First-principles data

| crystal | space group | theory | result |
|---|---|---|---|
| barium strontium fluoride BaSrF$_2$ | R$\bar{3}$m | DFT-r2SCAN | mean Bader basin volume (Ba) 30.3 Å³; mean Bader basin volume (Sr) 38.6 Å³; mean Bader basin volume (F) 17.2 Å³ |
| barium niobium tungsten oxide Ba$_2$Nb$_3$WO$_{12}$ | R$\bar{3}$m | r2SCAN+U | mean Bader basin volume (Ba) 29.7 Å³; mean Bader basin volume (Nb) 8.8 Å³; mean Bader basin volume (W) 9.6 Å³; mean Bader basin volume (O) 15.2 Å³ |
| Ni2Co3Te3O16 | Cm | r2SCAN+U | mean Bader basin volume (Ni) 9.1 Å³; mean Bader basin volume (Co) 7.8 Å³; mean Bader basin volume (Te) 8.9 Å³; mean Bader basin volume (O) 12.8 Å³ |
| Pd4Au3Bi2 | C2/m | DFT-r2SCAN | mean Bader basin volume (Pd) 16.9 Å³; mean Bader basin volume (Au) 19.2 Å³; mean Bader basin volume (Bi) 19.5 Å³ |
| intermetallic Ag$_6$Al$_5$ | P$\bar{1}$ | DFT-r2SCAN | mean Bader basin volume (Ag) 19.7 Å³; mean Bader basin volume (Al) 12.5 Å³ |
| intermetallic Y$_3$ScIn$_4$ | P4/mmm | DFT-r2SCAN | mean Bader basin volume (Y) 18.6 Å³; mean Bader basin volume (Sc) 13.7 Å³; mean Bader basin volume (In) 33.5 Å³ |
| intermetallic SrLaPtAu | Amm2 | DFT-r2SCAN | mean Bader basin volume (Sr) 19.1 Å³; mean Bader basin volume (La) 23.7 Å³; mean Bader basin volume (Pt) 32.6 Å³; mean Bader basin volume (Au) 32.6 Å³ |
| intermetallic Sc$_6$MgZr$_3$ | P2$_1$/m | DFT-r2SCAN | mean Bader basin volume (Sc) 17.5 Å³; mean Bader basin volume (Mg) 25.4 Å³; mean Bader basin volume (Zr) 36.8 Å³ |
| rubidium lithium scandium chloride Rb$_2$LiScCl$_6$ | Fm$\bar{3}$m | r2SCAN+rVV10 | mean Bader basin volume (Rb) 27.2 Å³; mean Bader basin volume (Li) 3.6 Å³; mean Bader basin volume (Sc) 9.4 Å³; mean Bader basin volume (Cl) 30.5 Å³ |
| PtAu14In | Amm2 | DFT-r2SCAN | mean Bader basin volume (Pt) 18.4 Å³; mean Bader basin volume (Au) 17.7 Å³; mean Bader basin volume (In) 14.6 Å³ |
| sodium lithium neptunium selenide NaLiNpSe$_3$ | P2$_1$/m | r2SCAN+rVV10 | mean Bader basin volume (Na) 9.3 Å³; mean Bader basin volume (Li) 4.1 Å³; mean Bader basin volume (Np) 20.3 Å³; mean Bader basin volume (Se) 37.0 Å³ |
| C13H10BrN5O8 | P1 | r2SCAN+rVV10 | mean Bader basin volume (C) 9.0 Å³; mean Bader basin volume (H) 5.2 Å³; mean Bader basin volume (O) 16.2 Å³; mean Bader basin volume (N) 9.1 Å³; mean Bader basin volume (Br) 33.5 Å³ |
| intermetallic Fe$_5$Ni | Cmmm | DFT-r2SCAN | mean Bader basin volume (Fe) 11.5 Å³; mean Bader basin volume (Ni) 12.4 Å³ |
| rubidium ytterbium iodide Rb$_2$YbI$_4$ | I4/mmm | r2SCAN+rVV10 | mean Bader basin volume (Rb) 32.9 Å³; mean Bader basin volume (Yb) 17.1 Å³; mean Bader basin volume (I) 57.1 Å³ |
| C$_{30}$H$_{24}$CdN$_4$O$_8$ | P$\bar{1}$ | r2SCAN+rVV10 | mean Bader basin volume (N) 13.1 Å³; mean Bader basin volume (H) 5.4 Å³; mean Bader basin volume (Cd) 14.9 Å³; mean Bader basin volume (C) 9.5 Å³; mean Bader basin volume (O) 17.5 Å³ |
| Y6AuP2Se3 | C2/m | DFT-r2SCAN | mean Bader basin volume (Y) 15.6 Å³; mean Bader basin volume (Au) 35.4 Å³; mean Bader basin volume (P) 31.0 Å³; mean Bader basin volume (Se) 32.3 Å³ |
| Eu2ZnSi2O7 | P-421m | DFT-r2SCAN | mean Bader basin volume (Eu) 18.8 Å³; mean Bader basin volume (Zn) 10.5 Å³; mean Bader basin volume (Si) 2.9 Å³; mean Bader basin volume (O) 15.8 Å³ |
| manganese palladium oxide Mn$_2$Pd$_3$O$_8$ | C2/m | r2SCAN+U | mean Bader basin volume (Mn) 11.2 Å³; mean Bader basin volume (Pd) 11.0 Å³; mean Bader basin volume (O) 12.2 Å³ |
| palladium silver telluride Pd$_7$AgTe$_2$ | I4/mmm | DFT-r2SCAN | mean Bader basin volume (Pd) 17.5 Å³; mean Bader basin volume (Ag) 15.4 Å³; mean Bader basin volume (Te) 21.1 Å³ |
| rubidium indium gallium fluoride Rb$_2$InGaF$_6$ | R$\bar{3}$ | DFT-r2SCAN | mean Bader basin volume (Rb) 26.2 Å³; mean Bader basin volume (In) 25.3 Å³; mean Bader basin volume (Ga) 6.5 Å³; mean Bader basin volume (F) 15.6 Å³ |
| intermetallic YHf$_2$Fe$_9$ | R$\bar{3}$m | DFT-r2SCAN | mean Bader basin volume (Y) 14.3 Å³; mean Bader basin volume (Hf) 14.7 Å³; mean Bader basin volume (Fe) 14.4 Å³ |
| rubidium neptunium oxide Rb$_5$NpO$_6$ | C2/m | DFT-r2SCAN | mean Bader basin volume (Rb) 26.2 Å³; mean Bader basin volume (Np) 13.4 Å³; mean Bader basin volume (O) 16.8 Å³ |
| intermetallic LiBa$_2$Pb$_6$ | Fm$\bar{3}$m | DFT-r2SCAN | mean Bader basin volume (Li) 4.1 Å³; mean Bader basin volume (Ba) 29.6 Å³; mean Bader basin volume (Pb) 38.0 Å³ |
| cesium zinc vanadium oxide Cs$_2$Zn$_4$V$_4$O$_{15}$ | C2/c | DFT-r2SCAN | mean Bader basin volume (Cs) 37.8 Å³; mean Bader basin volume (Zn) 11.1 Å³; mean Bader basin volume (V) 7.7 Å³; mean Bader basin volume (O) 18.2 Å³ |
| intermetallic ScCrAl$_5$ | P4/mmm | DFT-r2SCAN | mean Bader basin volume (Sc) 11.5 Å³; mean Bader basin volume (Cr) 20.1 Å³; mean Bader basin volume (Al) 18.0 Å³ |
| yttrium iridium copper silicide YIrCuSi$_2$ | I$\bar{4}$m2 | DFT-r2SCAN | mean Bader basin volume (Y) 14.6 Å³; mean Bader basin volume (Ir) 23.4 Å³; mean Bader basin volume (Cu) 13.0 Å³; mean Bader basin volume (Si) 14.7 Å³ |
| yttrium iron carbide Y$_2$Fe$_2$C$_3$ | C2/m | DFT-r2SCAN | mean Bader basin volume (Y) 13.8 Å³; mean Bader basin volume (Fe) 10.1 Å³; mean Bader basin volume (C) 13.0 Å³ |
| TlPuSe4 | P4/nbm | r2SCAN+rVV10 | mean Bader basin volume (Tl) 31.3 Å³; mean Bader basin volume (Pu) 20.4 Å³; mean Bader basin volume (Se) 27.7 Å³ |
| intermetallic Pd$_{14}$PtIn | Amm2 | DFT-r2SCAN | mean Bader basin volume (Pd) 15.2 Å³; mean Bader basin volume (Pt) 17.5 Å³; mean Bader basin volume (In) 13.6 Å³ |
| intermetallic Hf$_3$Co$_2$RhGa$_3$ | P$\bar{6}$2m | DFT-r2SCAN | mean Bader basin volume (Hf) 13.8 Å³; mean Bader basin volume (Co) 16.9 Å³; mean Bader basin volume (Rh) 18.9 Å³; mean Bader basin volume (Ga) 15.5 Å³ |
| yttrium ruthenium germanide YRu$_2$Ge$_3$ | Cmcm | DFT-r2SCAN | mean Bader basin volume (Y) 15.3 Å³; mean Bader basin volume (Ru) 17.3 Å³; mean Bader basin volume (Ge) 18.7 Å³ |
| AgPtAsO6 | P-31c | DFT-r2SCAN | mean Bader basin volume (Ag) 14.4 Å³; mean Bader basin volume (Pt) 11.9 Å³; mean Bader basin volume (As) 6.1 Å³; mean Bader basin volume (O) 11.5 Å³ |